With r²SCAN, we obtain for FeMo₁₇N₃₆ in Cm a ρ_calc of 7.16 g cm⁻³, an energy relative to competing phases of 88 meV atom⁻¹, a cohesive energy of the solid of 5.39 eV/atom and a Fermi-level density of states of 0.07 per eV per atom.

Calculations on Bi2TeS2 in R3m with r2SCAN+rVV10 yield a ρ_calc of 7.03 g cm⁻³, an energy relative to competing phases of 21 meV atom⁻¹ and a cohesive energy of the solid of 3.13 eV/atom.

Calculations on elpasolite Cs₂NaGdBr₆ with r²SCAN yield a ρ_calc of 4.16 g cm⁻³, an energy relative to competing phases of -14 meV atom⁻¹ and a cohesive energy of the solid of 3.54 eV/atom. Experiment gives Cs2NaGdBr6 (Fm-3m) a density of 4.19 g/cm³.

Calculations on ordered MgTa₀.₀₆₂₅Nb₁.₉₃₇₅O₆ in P1 with r²SCAN yield a ρ_calc of 5.06 g cm⁻³, an energy relative to competing phases of 0 meV atom⁻¹ and a cohesive energy of the solid of 6.52 eV/atom.

Calculations on γ-TiCu with r²SCAN yield a ρ_calc of 6.56 g cm⁻³, an energy relative to competing phases of -10 meV atom⁻¹, a cohesive energy of the solid of 4.43 eV/atom and a Fermi-level density of states of 0.58 per eV per atom. Experiment gives TiCu (amorphous) a density of 6.25 g/cm³.

Calculations on BeSnSb₂ in I4̄2d with r2SCAN+rVV10 yield a ρ_calc of 5.54 g cm⁻³, an energy relative to competing phases of -18 meV atom⁻¹ and a cohesive energy of the solid of 3.26 eV/atom.

With r²SCAN, we obtain for HgIn₄P₄S in R3m a ρ_calc of 5.25 g cm⁻³, an energy relative to competing phases of 20 meV atom⁻¹ and a cohesive energy of the solid of 3.02 eV/atom.

Calculations on PbMg₇Mo₁₆O₃₂ in I4̄2m with r2SCAN+U yield a ρ_calc of 5.82 g cm⁻³ and an energy relative to competing phases of 4 meV atom⁻¹.

Calculations on ordered Hf₀.₂₅Zr₀.₇₅C in Pm3̄m with r²SCAN yield a ρ_calc of 8.03 g cm⁻³, an energy relative to competing phases of 4 meV atom⁻¹, a cohesive energy of the solid of 7.76 eV/atom and a Fermi-level density of states of 0.12 per eV per atom.

Calculations on Fe4GaAl3 in I4/mmm with r²SCAN yield a ρ_calc of 6.08 g cm⁻³, an energy relative to competing phases of 68 meV atom⁻¹, a cohesive energy of the solid of 4.19 eV/atom and a Fermi-level density of states of 0.45 per eV per atom.

With r²SCAN, we obtain for TiCoGe in P6̄2m a ρ_calc of 7.27 g cm⁻³, an energy relative to competing phases of -16 meV atom⁻¹, a cohesive energy of the solid of 5.00 eV/atom and a Fermi-level density of states of 0.29 per eV per atom.

With r2SCAN+rVV10, we obtain for alpha-Sn in Fd3̄m a ρ_calc of 5.66 g cm⁻³, an energy relative to competing phases of 0 meV atom⁻¹, a cohesive energy of the solid of 3.47 eV/atom and a Fermi-level density of states of 0.01 per eV per atom. As measured, it has a density of 5.75 g/cm³ (gray tin) and a cohesive energy of 3.14 eV per atom (listed as covalent solid).

Calculations on Fe2Ir in Cmcm with r²SCAN yield a ρ_calc of 12.92 g cm⁻³, an energy relative to competing phases of 19 meV atom⁻¹, a cohesive energy of the solid of 5.63 eV/atom and a Fermi-level density of states of 0.41 per eV per atom.

Calculations on Fe₁₃Ge₂ in C2/m with r²SCAN yield a ρ_calc of 8.09 g cm⁻³, an energy relative to competing phases of -2 meV atom⁻¹, a cohesive energy of the solid of 4.62 eV/atom and a Fermi-level density of states of 0.51 per eV per atom.

Calculations on Ag₃Tl₃P₂ in R3̄m with r2SCAN+rVV10 yield a ρ_calc of 8.73 g cm⁻³, a cohesive energy of the solid of 2.87 eV/atom and a Fermi-level density of states of 0.06 per eV per atom.

Calculations on C15 HfMo₂ with r²SCAN yield a ρ_calc of 11.43 g cm⁻³, an energy relative to competing phases of -117 meV atom⁻¹, a cohesive energy of the solid of 6.04 eV/atom and a Fermi-level density of states of 0.47 per eV per atom. Measurements on HfMo2 (phase not stated) find a density of 11.5 g/cm³ (approximate).

Calculations on Ti₂ZnGa in P4/mmm with r²SCAN yield a ρ_calc of 6.17 g cm⁻³, an energy relative to competing phases of 11 meV atom⁻¹, a cohesive energy of the solid of 3.84 eV/atom and a Fermi-level density of states of 0.29 per eV per atom.

With vdW-DF-cx, we obtain for SbSiTe₃ in R3̄ a ρ_calc of 5.65 g cm⁻³ and an energy relative to competing phases of -28 meV atom⁻¹.

With r²SCAN, we obtain for MnIrO₄ in I4₁md a ρ_calc of 8.66 g cm⁻³, an energy relative to competing phases of 18 meV atom⁻¹ and a cohesive energy of the solid of 5.08 eV/atom.

Calculations on rock-salt DyS with r²SCAN yield a ρ_calc of 7.75 g cm⁻³, an energy relative to competing phases of -36 meV atom⁻¹ and a Fermi-level density of states of 0.42 per eV per atom.

With r2SCAN+rVV10, we obtain for LiPdSn₄ in I4/mcm a ρ_calc of 7.53 g cm⁻³, a cohesive energy of the solid of 3.59 eV/atom and a Fermi-level density of states of 0.335 per eV per atom.

Calculations on SmCu₂Si₂ in I4/mmm with r²SCAN yield a ρ_calc of 6.92 g cm⁻³, an energy relative to competing phases of -89 meV atom⁻¹ and a Fermi-level density of states of 0.24 per eV per atom.

With r2SCAN+rVV10, we obtain for K₄SeBr₂ in I4₁/amd a ρ_calc of 2.58 g cm⁻³ and a cohesive energy of the solid of 2.98 eV/atom.

With r2SCAN+rVV10, we obtain for NiAs-type VP in P6₃/mmc (nonmagnetic calculation) a ρ_calc of 5.16 g cm⁻³, a cohesive energy of the solid of 5.15 eV/atom and a Fermi-level density of states of 0.595 per eV per atom. Experimentally, VP (hexagonal, P63/mmc) has a density of 5 g/cm³ (theoretical density).